According to ωB97M-V//ωB97X-D3(BJ), gaseous SnMe3(NHMe) (name: trimethyl(methylamido)tin) (remark: the ion is at best metastable) has a contribution of tin 5p atomic orbitals to the molecular orbital holding the excess electron in the relaxed anion of 36 %, a contribution of tin 5s atomic orbitals to the molecular orbital holding the excess electron in the relaxed anion of 16 %, a contribution of nitrogen 2p atomic orbitals to the molecular orbital holding the excess electron in the relaxed anion of 15 %, a contribution of carbon 2p atomic orbitals to the molecular orbital holding the excess electron in the relaxed anion of 12 %, a contribution of hydrogen 1s atomic orbitals to the molecular orbital holding the excess electron in the relaxed anion of 6 % and a contribution of carbon 2s atomic orbitals to the molecular orbital holding the excess electron in the relaxed anion of 4 %.
At the ωB97M-V//ωB97X-D3(BJ) level, gaseous SnMe(OH) (name: hydroxo(methyl)tin) shows a contribution of tin 5p atomic orbitals to the molecular orbital holding the excess electron in the relaxed anion of 90 %, a contribution of oxygen 2p atomic orbitals to the molecular orbital holding the excess electron in the relaxed anion of 6 % and a r_rms of the extra electron's orbital in the relaxed anion of 2.3 Å.
At the ωB97M-V//ωB97X-D3(BJ) level, gaseous SnH(OH)2 (name: hydridodihydroxotin) shows a contribution of tin 5p atomic orbitals to the molecular orbital holding the excess electron in the relaxed anion of 50 %, a contribution of tin 5s atomic orbitals to the molecular orbital holding the excess electron in the relaxed anion of 26 %, a contribution of hydrogen 1s atomic orbitals to the molecular orbital holding the excess electron in the relaxed anion of 17 %, a contribution of oxygen 2p atomic orbitals to the molecular orbital holding the excess electron in the relaxed anion of 5 % and a r_rms of the extra electron's orbital in the relaxed anion of 1.9 Å.
According to ωB97M-V//ωB97X-D3(BJ), gaseous SnMe3Br (name: bromotrimethyltin) has a contribution of tin 5p atomic orbitals to the molecular orbital holding the excess electron in the relaxed anion of 37 %, a contribution of tin 5s atomic orbitals to the molecular orbital holding the excess electron in the relaxed anion of 20 %, a contribution of bromine 4p atomic orbitals to the molecular orbital holding the excess electron in the relaxed anion of 18 %, a contribution of carbon 2p atomic orbitals to the molecular orbital holding the excess electron in the relaxed anion of 12 %, a contribution of hydrogen 1s atomic orbitals to the molecular orbital holding the excess electron in the relaxed anion of 4 % and a r_rms of the extra electron's orbital in the relaxed anion of 2.3 Å.
At the ωB97M-V//ωB97X-D3(BJ) level, gaseous SnFCl (name: chlorofluorotin) shows a contribution of tin 5p atomic orbitals to the molecular orbital holding the excess electron in the relaxed anion of 89 %, a contribution of chlorine 3p atomic orbitals to the molecular orbital holding the excess electron in the relaxed anion of 5 % and a r_rms of the extra electron's orbital in the relaxed anion of 2.1 Å.
At the ωB97M-V//ωB97X-D3(BJ) level, gaseous SnH3(SiH3) (name: trihydrido(silyl)tin) (remark: the ion is at best metastable) shows a contribution of tin 5p atomic orbitals to the molecular orbital holding the excess electron in the relaxed anion of 27 %, a contribution of silicon 3p atomic orbitals to the molecular orbital holding the excess electron in the relaxed anion of 24 %, a contribution of hydrogen 1s atomic orbitals to the molecular orbital holding the excess electron in the relaxed anion of 21 %, a contribution of tin 5s atomic orbitals to the molecular orbital holding the excess electron in the relaxed anion of 14 %, a contribution of silicon 3s atomic orbitals to the molecular orbital holding the excess electron in the relaxed anion of 10 % and a r_rms of the extra electron's orbital in the relaxed anion of 2.6 Å.
At the ωB97M-V//ωB97X-D3(BJ) level, gaseous SnMe3(NMe2) (name: (dimethylamido)trimethyltin) (remark: the ion is at best metastable) shows a contribution of tin 5p atomic orbitals to the molecular orbital holding the excess electron in the relaxed anion of 36 %, a contribution of tin 5s atomic orbitals to the molecular orbital holding the excess electron in the relaxed anion of 17 %, a contribution of nitrogen 2p atomic orbitals to the molecular orbital holding the excess electron in the relaxed anion of 15 %, a contribution of carbon 2p atomic orbitals to the molecular orbital holding the excess electron in the relaxed anion of 13 %, a contribution of hydrogen 1s atomic orbitals to the molecular orbital holding the excess electron in the relaxed anion of 6 % and a contribution of carbon 2s atomic orbitals to the molecular orbital holding the excess electron in the relaxed anion of 4 %.
At the ωB97M-V//ωB97X-D3(BJ) level, gaseous Sn(OH)(OiPr) (name: hydroxo(isopropoxo)tin) shows a contribution of tin 5p atomic orbitals to the molecular orbital holding the excess electron in the relaxed anion of 90 %, a contribution of oxygen 2p atomic orbitals to the molecular orbital holding the excess electron in the relaxed anion of 6 % and a r_rms of the extra electron's orbital in the relaxed anion of 2.2 Å.
At the ωB97M-V//ωB97X-D3(BJ) level, gaseous SnH2Ph (name: dihydrido(phenyl)tin) shows a contribution of tin 5p atomic orbitals to the molecular orbital holding the excess electron in the relaxed anion of 61 %, a contribution of tin 5s atomic orbitals to the molecular orbital holding the excess electron in the relaxed anion of 20 %, a contribution of hydrogen 1s atomic orbitals to the molecular orbital holding the excess electron in the relaxed anion of 10 %, a contribution of carbon 2p atomic orbitals to the molecular orbital holding the excess electron in the relaxed anion of 7 % and a r_rms of the extra electron's orbital in the relaxed anion of 2.0 Å.
According to ωB97M-V//ωB97X-D3(BJ), gaseous SnH3(tBu) (name: (tert-butyl)trihydridotin) (remark: the ion is at best metastable) has a contribution of tin 5p atomic orbitals to the molecular orbital holding the excess electron in the relaxed anion of 35 %, a contribution of hydrogen 1s atomic orbitals to the molecular orbital holding the excess electron in the relaxed anion of 21 %, a contribution of carbon 2p atomic orbitals to the molecular orbital holding the excess electron in the relaxed anion of 19 %, a contribution of tin 5s atomic orbitals to the molecular orbital holding the excess electron in the relaxed anion of 13 %, a contribution of carbon 2s atomic orbitals to the molecular orbital holding the excess electron in the relaxed anion of 4 % and a weight of the relaxed anion's excess-electron orbital outside the span of the occupied free-atom shells of 8 %.
According to ωB97M-V//ωB97X-D3(BJ), gaseous SnEtCl2 (name: dichloro(ethyl)tin) has a contribution of tin 5p atomic orbitals to the molecular orbital holding the excess electron in the relaxed anion of 36 %, a contribution of tin 5s atomic orbitals to the molecular orbital holding the excess electron in the relaxed anion of 21 %, a contribution of carbon 2p atomic orbitals to the molecular orbital holding the excess electron in the relaxed anion of 21 %, a contribution of chlorine 3p atomic orbitals to the molecular orbital holding the excess electron in the relaxed anion of 14 % and a r_rms of the extra electron's orbital in the relaxed anion of 2.1 Å.
According to ωB97M-V//ωB97X-D3(BJ), gaseous SnBrI (name: bromoiodotin) has a contribution of tin 5p atomic orbitals to the molecular orbital holding the excess electron in the relaxed anion of 85 %, a contribution of iodine 5p atomic orbitals to the molecular orbital holding the excess electron in the relaxed anion of 6 %, a contribution of bromine 4p atomic orbitals to the molecular orbital holding the excess electron in the relaxed anion of 6 % and a r_rms of the extra electron's orbital in the relaxed anion of 2.1 Å.
According to ωB97M-V//ωB97X-D3(BJ), gaseous SnH2(OH) (name: dihydrido(hydroxo)tin) has a contribution of tin 5p atomic orbitals to the molecular orbital holding the excess electron in the relaxed anion of 59 %, a contribution of tin 5s atomic orbitals to the molecular orbital holding the excess electron in the relaxed anion of 22 %, a contribution of hydrogen 1s atomic orbitals to the molecular orbital holding the excess electron in the relaxed anion of 16 % and a r_rms of the extra electron's orbital in the relaxed anion of 1.9 Å.
According to ωB97M-V//ωB97X-D3(BJ), gaseous SnMe2(tBu) (name: (tert-butyl)dimethyltin) has a contribution of tin 5p atomic orbitals to the molecular orbital holding the excess electron in the relaxed anion of 55 %, a contribution of tin 5s atomic orbitals to the molecular orbital holding the excess electron in the relaxed anion of 20 %, a contribution of carbon 2p atomic orbitals to the molecular orbital holding the excess electron in the relaxed anion of 15 %, a contribution of hydrogen 1s atomic orbitals to the molecular orbital holding the excess electron in the relaxed anion of 6 % and a r_rms of the extra electron's orbital in the relaxed anion of 2.1 Å.
According to ωB97M-V//ωB97X-D3(BJ), gaseous SnH(vinyl) (name: hydrido(vinyl)tin) has a contribution of tin 5p atomic orbitals to the molecular orbital holding the excess electron in the relaxed anion of 91 %, a contribution of carbon 2p atomic orbitals to the molecular orbital holding the excess electron in the relaxed anion of 9 % and a r_rms of the extra electron's orbital in the relaxed anion of 2.3 Å.
At the ωB97M-V//ωB97X-D3(BJ) level, gaseous SnMe(OMe)2 (name: dimethoxo(methyl)tin) shows a contribution of tin 5p atomic orbitals to the molecular orbital holding the excess electron in the relaxed anion of 39 %, a contribution of tin 5s atomic orbitals to the molecular orbital holding the excess electron in the relaxed anion of 24 %, a contribution of carbon 2p atomic orbitals to the molecular orbital holding the excess electron in the relaxed anion of 17 %, a contribution of oxygen 2p atomic orbitals to the molecular orbital holding the excess electron in the relaxed anion of 12 % and a r_rms of the extra electron's orbital in the relaxed anion of 2.0 Å.